Simulation summary

| Formula | Space group | Case | Functional | Remark | Result |
|---|---|---|---|---|---|
| Pca2₁ Hf$_{0.5}$Zr$_{0.5}$O$_{2}$ with 3.12% Be on cation sites, compensated by vacancies on 1.56% of O sites | - | (111) film at 0% biaxial strain, one quasi-random Zr16Hf15BeO63 cell | r2SCAN+rVV10 | not checked against measurements | a-axis length 5.246 Å; cell length b 5.045 Å; c-axis lattice parameter 5.076 Å |
| NiAl | Pm-3m | free-standing 0.91 nm diameter [100] nanowire, 16 atoms per repeat, as Al8Ni8, 300 K, current along the wire, by projection on atomic spheres | r2SCAN | magnetic here, unlike the bulk, perhaps spuriously; functionals differ widely on its moments | relative contribution of under-coordinated atoms to the ballistic conductance 76.0 % |
| cubic diamond (carbon) | - | point defect C$_\text{i}$, in its lowest form at each charge | HSE06 | the spin is unsure | relaxation volume in charge state 0 10.5 Å3; lower bound over defect orientations of the formation energy change per unit tensile biaxial strain in the (001) plane, defect charge 0 -720 meV/%; maximum dE_f/dε over defect orientations for biaxial tensile strain in the (001) plane, charge state 0 -185 meV/%; dE_f/dε for uniaxial stress ∥ [110] (ε > 0 in tension, q = 0, min. over orientations) -357 meV/%; strain sensitivity of the defect formation energy under [110] uniaxial tensile stress, signed maximum over orientations (q = 0) -92 meV/% |
| the reaction Ru(acac)3* → Ru(CH3C(O)CHC(CH2)O)(acac)2* + H* on Ru(10-11) | - | acac: acetylacetonate | harmonic transition-state theory on RPBE//rev-vdW-DF2 | close to its periodic image, so may depend on the cell's size; the barrier may be far too high, as the path may not begin at the reactant's lowest pose | decadic logarithm of the forward rate coefficient in s⁻¹ at 200 °C 10.2; decadic logarithm of the forward rate coefficient in s⁻¹ at 300 °C 10.7; decadic logarithm of the forward rate coefficient in s⁻¹ at 400 °C 11.1; log10 of the reverse rate constant in s⁻¹ at 300 °C, per site at unit coverages 4.8 |
| α-cristobalite SiO2(101) with 4.9 single silanols per nm² | - | etch step (*O)2HfF2 + HF(g) + H2O(g) → (*O)HfF3 + *OH + H2O(g) (HF breaking the Hf-O back bond, with H2O as the proton's relay; once the site has reacted with 1 HF; Hf in place of the reacting Si atom; the site also has a dative bond to *OH), 1.63 nm² cell | rev-vdW-DF2//r2SCAN+rVV10 | not checked against measurements; other bonds change too | overall reaction energy at the best site identified (reactants and products both separated) -0.61 eV |
| Ir(cyclo-CCHCHCHCH)(C$_{2}$H$_{4}$)$_{2}$* → Ir(C$_{2}$H$_{4}$)$_{2}$* + cyclo-CCHCHCHCH* on Ir(211) | - | - | harmonic transition-state theory on RPBE//rev-vdW-DF2 | the barrier may be too low, as DFT didn't follow the whole path | decadic logarithm of the forward rate coefficient in s⁻¹ at 200 °C 5.3; decadic logarithm of the forward rate coefficient in s⁻¹ at 300 °C 6.5; decadic logarithm of the forward rate coefficient in s⁻¹ at 400 °C 7.4; log10 of the reverse rate constant in s⁻¹ at 300 °C, per site at unit coverages 7.9 |
| polar orthorhombic HfO$_{2}$ (space group Pca2_1) with 3.12% of the cations replaced by Sc and 3.12% by Ta | - | stress-free, one quasi-random Hf30ScTaO64 cell | LDA | not checked against measurements | Hill average of the bulk modulus, K$_{H}$ 237 GPa; shear modulus G (VRH) 120 GPa |
| pair of neutral Ge and Sn atoms in vacuum | - | lowest electronic state found, relative to the separate atoms | scalar-relativistic PBE0 | not checked against measurements | interaction potential at an internuclear distance of 0.3 Å 9706.4 eV; interaction potential at an internuclear distance of 0.35 Å 6530.9 eV; interaction potential at an internuclear distance of 0.4 Å 4610.1 eV; interaction potential at an internuclear distance of 0.45 Å 3267.9 eV; interaction potential at an internuclear distance of 0.5 Å 2329.7 eV; interaction potential at an internuclear distance of 0.6 Å 1281.9 eV |
| gas-phase dissociative ionization e⁻ + InBr3(NCMe) → InBr2(NCMe)⁺ + Br + 2 e⁻ | - | NCMe: acetonitrile | PBE0-D3(BJ)//ωB97X-D3(BJ) | not checked against measurements | thermodynamic threshold energy at 0 K 9.88 eV |
| SiH$_{2}$I$_{2}$ + SiH$_{2}$Cl$_{2}$ → SiHClI$_{2}$ + SiH$_{3}$Cl (gas-phase ligand exchange) | - | - | ωB97M-V//ωB97X-D3(BJ) | not checked against measurements | ΔH of reaction at 298 K 5.9 kJ/mol; Δ$_{r}$G(100 °C, 1 bar) 5.9 kJ/mol; Δ$_{r}$G(200 °C, 1 bar) 6.0 kJ/mol; Δ$_{r}$G(300 °C, 1 bar) 6.1 kJ/mol; Δ$_{r}$G(400 °C, 1 bar) 6.3 kJ/mol |
| aqueous complexation of [In(H$_{2}$O)$_{6}$]³⁺ with the dianion C$_{4}$H$_{4}$O$_{5}$²⁻ yielding [In(C$_{4}$H$_{4}$O$_{5}$)(H$_{2}$O)$_{3}$]⁺ plus 3 H$_{2}$O | - | ligand, in any protonation state: L-malate | DLPNO-CCSD(T)/CBS//B3LYP-D4 plus ωB97M-V/SMD solvation with no outer waters | the same calculation in ωB97M-V/SMD missed its lab check; the method's mean absolute error on like measurements is 9.5 log units | common logarithm of the equilibrium binding constant at 25 °C 22.4 |
| aqueous cleavage of the Si-O bond of Si(CH3)3-OSi(OH)3 (a cluster model of a silylated oxide or low-k film) by OH⁻ with N(CH3)4⁺ | - | 3 further explicit waters, etchant at 1 mol/L, its parts already together, associative path | ωB97M-V/C-PCM//B3LYP-D4 | this method missed its lab check | Gibbs free energy of activation ΔG‡ at 25 °C for the greatest climb from the reactants or any previously reached minimum 87.5 kJ/mol; log10 of the Eyring rate constant per bond (s⁻¹) at 25 °C and 1 M preassociated etchant -2.5 |
| loss of one F atom from adsorbed SiClF$_{3}$ to the surface, forming SiClF$_{2}$* and F*, on Si-terminated WSi$_{2}$(112) in the tetragonal phase | - | - | harmonic transition-state theory on optB88-vdW//rev-vdW-DF2 | the same calculation in rev-vdW-DF2 missed its lab check on barriers | decadic logarithm of the forward rate coefficient in s⁻¹ at 200 °C 4.3; decadic logarithm of the forward rate coefficient in s⁻¹ at 300 °C 5.6; decadic logarithm of the forward rate coefficient in s⁻¹ at 400 °C 6.5; log10 of the reverse rate constant in s⁻¹ at 300 °C, per site at unit coverages -3.8; log10 of the reactive uptake coefficient per gas-surface collision at T = 300 °C -7.3 |
| Mo$_{3}$Si-on-Mo$_{3}$Si(110) thermal ALD (Si-terminated starting surface, MoI$_{4}$ pulse then SiH$_{3}$Cl pulse) | - | doses: 10 Pa for 2 s then 100 Pa for 10 s, with 5 s purges | a mean-field microkinetic model on RPBE//rev-vdW-DF2 (worse than guessing on published processes) | this model missed its lab check; growth from the precursor alone may be false; some by-products' volatility is assumed; unlimited, CVD-like growth from an endless supply of gas, off the film's composition; the amount may depend on the film's assumed reach | net Mo growth per cycle at 200 °C 41 atoms/nm²; net Si growth per cycle at 200 °C 82 atoms/nm² |
| gas-phase reaction MoCl5(NEt2) → MoCl5 + NEt2 | - | - | a collision-limit estimate on CCSD(T)//PBE0-D3(BJ) | not checked against measurements | upper bound on log10(k∞/s⁻¹) at 200 °C 2.1; upper bound on log10(k∞/s⁻¹) at 300 °C 5.2; upper bound on log10(k∞/s⁻¹) at 400 °C 7.3 |
| alpha-tellurium dioxide | P4$_{1}$2$_{1}$2, No. 92 | point defect F$_\text{i}$, with the pure elements as reservoirs | rev-vdW-DF2 with HSE06 band edges | a lower state may be missing; not checked against measurements | defect formation energy with E$_{F}$ halfway between the VBM and CBM -1.34 eV; equilibrium charge state for a mid-gap Fermi level -1 e |
| gas-phase reaction TiBr4 + H2O → TiBr3(OH) + HBr | - | - | CCSD(T)//PBE0-D3(BJ) | not checked against measurements | enthalpy change of the reaction at 298 K 16.5 kJ/mol |
| Σ25 (430)[001] symmetric tilt grain boundary in fcc Rh | - | - | r2SCAN | - | min. Rh-Rh interatomic distance, d$_{min}$ 2.39 Å |
| gas-phase ion-pair formation e⁻ + iPrOH → iPr⁺ + OH⁻ + e⁻ | - | parent molecule: isopropanol | B2GP-PLYP-D3(BJ)//ωB97X-D3(BJ) | not checked against measurements | thermodynamic threshold energy at 0 K 9.51 eV |
| near-interface Ga dangling bond backed by three N, Si$_{3}$N$_{4}$ on the polar faces of GaN | - | 0.6 Å into the GaN from interface 1, the Ga face, (0001), of GaN against Si3N4, total charge 0, reaction: among the atoms of Ga-H + HF, a step that breaks Ga-H, Ga-F, Si-F and N-H and forms Ga-F and H-H | HSE06 | one path at one site in one model; a more direct path may be much lower; not checked against measurements | TS energy vs. isolated neutral passivated site + HF(g) 0.99 eV |
| Br_Mo in Mo(111) (site depth 5.2 Å) | - | - | rev-vdW-DF2 | - | Br height above the topmost atoms of the clean surface -5.24 Å; distance of Br from the ideal lattice position 0.05 Å; shortest Br–Mo distance 2.59 Å; Br Bader charge -0.63 e; maximum host-atom displacement 0.09 Å |
| Ta(110) (clean surface) | - | ordered monolayer of the phosphonic acid C10H6F17O3P (R-PO(OH)2 → RPO3H* + ½ H2, R = 1H,1H,2H,2H-perfluorodecyl), 3.26 molecules per nm², 1 per cell | r2SCAN+rVV10 on rev-vdW-DF2 geometries | not checked against measurements | reaction energy per molecule relative to the uncoated surface and gas-phase molecules (negative = favorable) -3.93 eV; work function of the bare surface 4.99 eV |
| β-silicon nitride | - | Mg$_\text{Si}$-V$_\text{N}$ complex, charge -1, Cs symmetry, atom: the defect's Mg, with 3 N as neighbours | r2SCAN | - | maximum eigenvalue of the atom's 3×3 on-site Hessian block (all other atoms frozen) 20.3 eV/Å²; middle eigenvalue of the on-site force-constant matrix with all other atoms held fixed 15.8 eV/Å²; on-site force constant along the softest direction (all other atoms fixed) 7.46 eV/Å² |
| gaseous BCl2Br⁺ | - | doublet, cation of: bromodichloroborane | ωB97X-D3(BJ) | - | max. Hirshfeld spin on any one Cl atom 0.28; net Hirshfeld spin population at the Br site 0.70 |
| substitutional Zn at the Si site 4.2 Å below the Ru/Si-terminated CsCl-type RuSi(110) surface | - | - | rev-vdW-DF2 | - | Zn height above the topmost atoms of the clean surface -4.23 Å; distance of Zn from the ideal lattice position 0.02 Å; shortest Zn–Ru distance 2.57 Å; shortest Zn–Si distance 2.88 Å; Zn Bader charge 0.42 e; maximum host-atom displacement 0.07 Å |
| gas-phase reaction ScCp2(NHMe) → ScCp2 + NHMe | - | - | ωB97M(2)//PBE0-D3(BJ) | not checked against measurements | bond dissociation energy at 298 K (as an enthalpy) 371.3 kJ/mol |
| gaseous AlCl(OiPr) | - | name: chloro(isopropoxo)aluminium | binary-encounter-Bethe (BEB) theory on Hartree-Fock orbitals with an ωB97M-V threshold | not checked against measurements | total electron impact ionisation cross-section at 10 eV 0.285 Å²; total electron impact ionisation cross-section at 12 eV 0.596 Å²; total electron impact ionisation cross-section at 15 eV 1.92 Å²; total electron impact ionisation cross-section at 20 eV 5.31 Å²; total electron impact ionisation cross-section at 30 eV 10.2 Å²; total electron impact ionisation cross-section at 50 eV 14.2 Å² |
| gas-phase ion-pair formation e⁻ + BMe3(PH3) → BMe2(PH3)⁺ + CH3⁻ + e⁻ | - | - | CCSD(T)//ωB97X-D3(BJ) | not checked against measurements | thermodynamic threshold energy at 0 K 9.06 eV |
| reaction cyclo[C(CH$_{2}$CH$_{3}$)(SiCl$_{2}$)CHCHCHCH]* → cyclo[C(CH$_{2}$CH$_{3}$)(SiCl)CHCHCHCH]* + Cl* on Si-terminated NiSi$_{2}$(111) | - | - | RPBE//rev-vdW-DF2 | not checked against measurements | energy of reaction with all species adsorbed separately -0.44 eV |
| substitutional Y atom occupying the Hf site at the (011) wall between head-to-tail 90° domains in polar orthorhombic HfO$_{2}$ (Pca21) | - | a twin that exchanges b and c, by the operation (a,c,b), charge -1, defect at (0.5, 0.5, 0) of the non-polar parent's cell, one defect per 74 Å² of wall | r2SCAN+rVV10 | not checked against measurements; the periodic cell distorts the wall's potential step; uncorrected for its images' field, which can attract the wall | abs(E$_{domain}$ 1 − E$_{domain}$ 2) of the defect 0.023 eV |
| 4H-SiC | P63mc | N on C's site next to O on C's site, 4H polytype, charge +1, C1 symmetry, atom: the defect's N, with 3 Si as neighbours | HSE06 at r2SCAN's lattice | - | highest single-atom vibrational wavenumber with all other atoms frozen 711 cm-1 |
| an O vacancy with added NH near the interface of amorphous HfO2 on amorphous InGaZn4O7 | - | 0.2 Å into the amorphous HfO2 from interface 1 | HISS | one site in one model; the defect moves or rebonds away from this site; a lower structure may be missing; the passivant doesn't stay bonded at the defect; includes a wider rearrangement of the stack; not checked against measurements | binding energy E$_{B}$ relative to the NH radical in vacuum (electron chemical potential at the VBM of amorphous InGaZn$_{4}$O$_{7}$, positive means bound) 5.05 eV; energy released on attaching a gas-phase NH radical with E$_{F}$ midway between the VBM and CBM of amorphous InGaZn$_{4}$O$_{7}$ 1.90 eV |